Simulation summary

Crystal	System	Method	Remark	Average O K-edge XAS onset for the 12 atoms with 1 In and 2 Zn nearest neighbors (σ_abs = 0.25 Mb, 1 eV broadening, calibrated against the measured peak of ZnO) [eV]	O K-edge XAS centroid (528–548 eV, 1 eV broadening, calibrated to the measured ZnO peak, averaged over 66 sites) [eV]	O K-edge absorption centroid (528–548 eV, 1 eV broadening, calibrated to the measured ZnO peak, minimum over 66 sites) [eV]	O K-edge absorption centroid (528–548 eV, 1 eV broadening, calibrated to the measured ZnO peak, maximum over 66 sites) [eV]	Site-to-site scatter of the normalized first moment of the O K-edge absorption spectrum (1σ, 66 sites) [eV]
amorphous-phase InGaZnO4	hydroxyl's O at interstitial H (charge +1)	r2SCAN with half a core hole	such values missed their lab check; a learned potential made the glass; some sites aren't minima in HSE06; some sites include a lasting rearrangement of the glass	533.74	540.14	539.52	540.71	0.25